Within DD-PBE0, Cl on O's site in amorphous In-Ga oxide (In:Ga = 2:1) (at an O site originally bonded to Ga at 1.85 Å, Ga at 1.87 Å, In at 2.30 Å, Fermi level at the conduction band minimum, against ½Cl2 and ½O2) (remark: a learned potential made the glass; not checked against measurements; one site in one model; may include the glass's own relaxation; includes a lasting rearrangement of the glass) is found to have a formation energy of the defect in the -1 charge state of 2.62 eV.

Within r2SCAN+rVV10//rev-vdW-DF2, Al(N(CH3)2)Cp adsorbed on Al-terminated θ-CuAl2(001) (remark: the same calculation in rev-vdW-DF2 missed its lab check) is found to have an E$_f$ (vs. Al(s), CH$_4$(g), NH$_3$(g), H$_2$(g)) of 6.73 eV.

Zr(N(CH3)2)Cp adsorbed on Si-terminated ZrSi2(021) (axes c < a < b) was studied in RPBE//rev-vdW-DF2 (remark: the same calculation in rev-vdW-DF2 missed its lab check), where its E$_f$ (vs. Zr(s), CH$_4$(g), NH$_3$(g), H$_2$(g)) equals 6.57 eV.

Within DD-PBE0, interstitial O in amorphous In-Ga-Zn-O with an In:Ga:Zn atomic ratio of 2:1:3 (at a site where it rests at charge 0 as a peroxide ion, with O bonded to Zn at 1.95 Å, Zn at 2.13 Å, In at 2.24 Å, and O bonded to Zn at 2.02 Å, Ga at 2.16 Å, Zn at 2.47 Å, Fermi level at the conduction band minimum, against ½O2) (remark: a learned potential made the glass; not checked against measurements, and a related check on crystals missed; one site in one model; includes a lasting rearrangement of the glass) is found to have a formation energy of the defect in the -2 charge state of -1.00 eV.

COOH on Cl-precovered Mo(110) (5.3 Cl/nm²) (1.12 nm² cell) was studied in optB88-vdW//rev-vdW-DF2 (remark: the same calculation in rev-vdW-DF2 missed its lab check on clean surfaces), where its formation energy taking H$_2$O(g), CH$_4$(g) and H$_2$(g) as reference states equals 0.92 eV and its change in E$_{ads}$ with respect to the pristine surface (positive = less strongly bound) equals 0.41 eV.

IrCp adsorbed on Al/Ir-terminated IrAl(110) was studied in RPBE//rev-vdW-DF2 (remark: the same calculation in rev-vdW-DF2 missed its lab check), where its formation energy referenced to solid Ir and gas-phase CH$_4$ and H$_2$ equals 6.50 eV.

cyclo[CCHCHCHCHCH] adsorbed on Al-terminated γ-TiAl(110) was studied in r2SCAN+rVV10//rev-vdW-DF2 (remark: the same calculation in rev-vdW-DF2 missed its lab check; the slab's lower magnetic state isn't used), where its E$_f$ (vs. CH$_4$(g), H$_2$(g)) equals 7.60 eV.

Within r2SCAN+rVV10//rev-vdW-DF2, Ti(NH)I$_2$ adsorbed on the N/Ti-terminated TiN(100) surface (remark: the same calculation in rev-vdW-DF2 missed its lab check) is found to have an E$_f$ (vs. Ti(s), HI(g), NH$_3$(g), H$_2$(g)) of -5.65 eV.

near-interfacial H_i defect in an a-ZrO$_2$/a-SiO$_2$ stack (1.3 Å into the amorphous SiO2 from interface 1, bonded to 1 O at charge +1, bonded to 1 Si at charge -1, Fermi level at the VBM of amorphous ZrO2, against H2 molecules) was studied in r2SCAN meta-GGA (remark: one site in one model; its depth differs with its charge; not checked against measurements), where its formation energy, charge state -1 equals 3.39 eV.

Within optB88-vdW//rev-vdW-DF2, C2 on N-precovered Ru(0001) (5.9 N/nm²) (1.02 nm² cell) (remark: the same calculation in rev-vdW-DF2 missed its lab check on clean surfaces; the layer rearranges into a higher form than its reference, and a lower one may exist) is found to have an E$_f$ (vs. CH$_4$(g), H$_2$(g)) of 3.89 eV and a change in E$_{ads}$ with respect to the pristine surface (positive = less strongly bound) of 0.85 eV.

CN adsorbed on the Al/Ni-terminated NiAl(110) surface was studied in r2SCAN+rVV10//rev-vdW-DF2 (remark: the same calculation in rev-vdW-DF2 missed its lab check), where its formation energy taking CH$_4$(g), NH$_3$(g) and H$_2$(g) as reference states equals 2.38 eV.

Within optB88-vdW//rev-vdW-DF2, atomic C adsorbed on Si/Ti-terminated C54-TiSi2(131) (axes a < b < c) (remark: the same calculation in rev-vdW-DF2 missed its lab check; the surface itself rearranges) is found to have an E$_f$ (vs. CH$_4$(g), H$_2$(g)) of 1.64 eV.

interstitial Cl in non-crystalline InGaZnO$_4$ (at a site where it rests at charge -1 as a chloride ion, with Cl bonded to In at 2.64 Å, Zn at 2.64 Å, Fermi level at the conduction band minimum, against ½Cl2) was studied in HISS (remark: a learned potential made the glass; not checked against measurements; one site in one model), where its formation energy of the defect in the -1 charge state equals -2.02 eV.

CoCl adsorbed on Co/Si-terminated CoSi(100) precovered with 15.4 Si per nm² (1.56 nm² cell) was studied in RPBE//rev-vdW-DF2 (remark: the same calculation in rev-vdW-DF2 missed its lab check on clean surfaces; the surface itself rearranges; the layer rearranges into a higher form than its reference, and a lower one may exist; an adsorbed state may be short-lived; the layer is metastable), where its formation energy referenced to solid Co and gas-phase HCl and H$_2$ equals -0.89 eV.

Within DD-PBE0, the N_O defect in a-In-Ga-Zn-O with a cation ratio of In:Ga:Zn = 5:1:6 (at an O site originally bonded to Ga at 1.83 Å, Zn at 1.90 Å, In at 2.20 Å, Fermi level at the conduction band minimum, against ½N2 and ½O2) (remark: a learned potential made the glass; not checked against measurements, and a related check on crystals missed; a single hole may be bound too weakly; one site in one model) is found to have a formation energy of the defect in the 0 charge state of 4.35 eV.

Within r2SCAN+rVV10//rev-vdW-DF2, CHNH adsorbed on Sc/Si-terminated ScSi(010) (axes c < a < b) (remark: the same calculation in rev-vdW-DF2 missed its lab check) is found to have a formation energy taking CH$_4$(g), NH$_3$(g) and H$_2$(g) as reference states of 1.22 eV.